With a tunnelling model on HSE06+SOC, we obtain for the antimony dopant on germanium site 6 (surrounded by 5 Ti, 1 Ge and 1 Si) in an amorphous Ti0.50(Si,Ge)0.50 contact layer on Si0.5Ge0.5 (wide sample 4) a base-10 logarithm of the contact resistivity in Ω·cm² of -8.79.
With a tunnelling model on HSE06+SOC, we obtain for Ga for Si in plane 2 (site 2, with 1 Ti and 4 Si as neighbours) at a contact of amorphous Ti0.50Si0.50 on Si, sample 7 a base-10 logarithm of the contact resistivity in Ω·cm² of -8.72.
Calculations on wide sample 6 of the Si/amorphous Ti0.50Si0.50 junction with Si replaced by P at site 24 of the film (coordination shell of 7 Ti and 2 Si) with a tunnelling model on HSE06+SOC yield a base-10 logarithm of the contact resistivity in Ω·cm² of -8.99.
With a tunnelling model on HSE06+SOC, we obtain for the P-on-Si substitution with 3 Y and 3 Si neighbours in the film of the a-Y0.33Si0.67-on-Si contact (site 3, sample 4) a base-10 logarithm of the contact resistivity in Ω·cm² of -8.43.
Calculations on sample 18 of the Si0.5Ge0.5/amorphous Ti0.50(Si,Ge)0.50 junction with Si replaced by B at site 1 of plane 1 (neighbour shell of 1 Ti, 1 Ge and 3 Si) with a tunnelling model on HSE06+SOC yield a base-10 logarithm of the contact resistivity in Ω·cm² of -9.00.
With a tunnelling model on HSE06+SOC, we obtain for the C-on-Si substitution with 7 Ti and 2 Si neighbours in the film of the a-Ti0.50Si0.50-on-Si contact (site 11, sample 7) a base-10 logarithm of the contact resistivity in Ω·cm² of -8.94.
Calculations on the Si/amorphous Ni0.50Si0.50 interface (sample 2) with P in place of Si at site 3 of layer 1 (neighboring atoms: 2 Ni and 2 Si) with a tunnelling model on HSE06+SOC yield a base-10 logarithm of the contact resistivity in Ω·cm² of -8.96.
With a tunnelling model on HSE06+SOC, we obtain for Sb for Si in plane 1 (site 2, with 1 Ti and 4 Si as neighbours) at a contact of amorphous Ti0.50Si0.50 on Si, wide sample 9 a base-10 logarithm of the contact resistivity in Ω·cm² of -9.08.
With a tunnelling model on HSE06+SOC, we obtain for the phosphorus impurity in a cavity of the amorphous Ti0.50(Si,Ge)0.50 overlayer at its contact with the Si0.5Ge0.5 substrate (site 3, neighbouring 2 Ti, 2 Ge and 2 Si, sample 17) a base-10 logarithm of the contact resistivity in Ω·cm² of -8.68.
With a tunnelling model on HSE06+SOC, we obtain for Se for Si in plane 3 (site 2, with 1 Ge and 3 Si as neighbours) at a contact of amorphous Ti0.33(Si,Ge)0.67 on Si0.5Ge0.5, sample 4 a base-10 logarithm of the contact resistivity in Ω·cm² of -9.18.
Calculations on S for Ge in the film (site 6, with 7 Ti and 2 Si as neighbours) at a contact of amorphous Ti0.62(Si,Ge)0.38 on Si0.5Ge0.5, sample 4 with a tunnelling model on HSE06+SOC yield a base-10 logarithm of the contact resistivity in Ω·cm² of -8.69.
Calculations on As for Si in plane 1 (site 1, with 1 Co and 3 Si as neighbours) at a contact of amorphous Co0.50Si0.50 on Si, sample 2 with a tunnelling model on HSE06+SOC yield a base-10 logarithm of the contact resistivity in Ω·cm² of -8.87.
Calculations on the Si/amorphous Zr0.50Si0.50 interface (sample 2) with P in place of Si at site 2 of layer 2 (neighboring atoms: 1 Zr and 4 Si) with a tunnelling model on HSE06+SOC yield a base-10 logarithm of the contact resistivity in Ω·cm² of -9.14.
With a tunnelling model on HSE06+SOC, we obtain for a-Ni0.50Si0.50/Si (contact sample 4, dopant: Al_Si, plane 2, site 3, NN: 4 Si) a base-10 logarithm of the contact resistivity in Ω·cm² of -9.29.
With a tunnelling model on r²SCAN (VASP, relaxed), we obtain for a-Ti0.33Si0.67/Si (contact sample 2, dopant: In_Si, plane 2, site 1, NN: 4 Si) a base-10 logarithm of the contact resistivity in Ω·cm² of -9.11.
Calculations on S_Si at the a-Ti0.50Si0.50/Si contact (plane 4, site 6, 4 Si neighbours, wide sample 8) with a tunnelling model on HSE06+SOC yield a base-10 logarithm of the contact resistivity in Ω·cm² of -9.33.